First-principles data

substitutional nitrogen impurity (N_O) in an amorphous oxide of In and Ga in the atomic ratio 1:2, at an O site originally bonded to Ga at 1.84 Å, Ga at 1.88 Å, In at 2.17 Å, Fermi level at the conduction band minimum, against ½N2 and ½O2 | HSE06 (remark: a learned potential made the glass; not checked against measurements, and a related check on crystals missed; a single hole may be bound too weakly; one site in one model) | ΔE_f (charge 0) 4.74 eV
amorphous Al2O3 with 7.2 OH per nm², reaction OH* + AcOH → OAc* + H2O (AcOH = acetic acid), 1.11 nm² cell, gas at 10 Pa | transition-state theory on HSE06-D3(BJ)//r2SCAN+rVV10 (remark: r2SCAN+rVV10 missed its lab check on sticking probabilities; one patch of a glass that a learned potential made; the slab has a lower form; with estimated vibrations) | decadic logarithm of the reverse reaction rate constant, k in s⁻¹, at 250 °C 12.1 | log10 of the reactive sticking coefficient at 250 °C 0.0
clean tungsten (110) surface, reaction [C5H4N]* + HfCp(NMe2)3 → NMe2* + [C5H4N]Hf(C5H5)(NMe2)2* (HfCp(NMe2)3 = (cyclopentadienyl)tris(dimethylamido)hafnium) at a full inhibitor layer of pyridine (bound by pyridine → C5H4N* + ½ H2; 4.7 per nm²), 1.48 nm² cell, gas at 10 Pa | transition-state theory on optB88-vdW//r2SCAN+rVV10 (remark: not checked against measurements; from a constrained structure, not a true saddle; with estimated vibrations) | log10(k/s⁻¹) from the adsorbed state at 250 °C -52.7
an isolated pair of neutral O and Cl atoms, lowest electronic state found, classical scattering by the repulsive part of the potential, by centre-of-mass energy | scalar-relativistic r2SCAN (remark: not checked against measurements) | elastic momentum-transfer cross section Q_m at 100 eV 2.01 Å² | elastic momentum-transfer cross section Q_m at 300 eV 1.20 Å² | elastic momentum-transfer cross section Q_m at 1000 eV 0.505 Å² | elastic momentum-transfer cross section Q_m at 3000 eV 0.200 Å²
bare Ru(0001), reaction SiH2(NEt2)2 → C8H21N2Si* + H* (by C-H scission; SiH2(NEt2)2 = bis(diethylamino)silane), 1.57 nm² cell | rev-vdW-DF2//r2SCAN+rVV10 (remark: not checked against measurements; other bonds change too) | reaction energy to the adsorbed products, relative to the separated reactants -3.64 eV
amorphous indium gallium oxide with an atomic In:Ga ratio of 3:1, In atom (bonded to 6 O at 2.09 to 2.33 Å), defect-free, quenched sample 1 | HSE06 on r2SCAN geometries (remark: such values missed their lab check, which had only other elements; a learned potential made the glass; the sign means little, as η is near 1) | C_Q(¹¹⁵In) 230 MHz
Ag(111) with 3.5 Br per nm² on its terrace, etch step *AgBr + *Br → AgBr2(g) (the Ag is an adatom, and takes Br from the terrace), 1.15 nm² cell | RPBE//r2SCAN+rVV10 (remark: not checked against measurements; the open-shell product is less sure) | product desorption energy 1.48 eV | ΔE_des of the volatile product from its most stable adsorbed configuration located 1.87 eV
silicon (Si), B at a substitutional site complexed with Cr at an interstitial site, charge 0, spin 5/2, about C3v symmetry, nucleus: Si with 1 B at 2.07 Å and 3 Si at 2.39 Å, 4.31 Å from the atom with the most spin | HSE06 (remark: the isotropic part lacks core polarization) | smallest-magnitude principal value of the ²⁹Si hyperfine tensor -4.37 MHz | ²⁹Si A-tensor principal component of second-largest magnitude -4.37 MHz | ²⁹Si principal hyperfine coupling constant of largest magnitude -4.63 MHz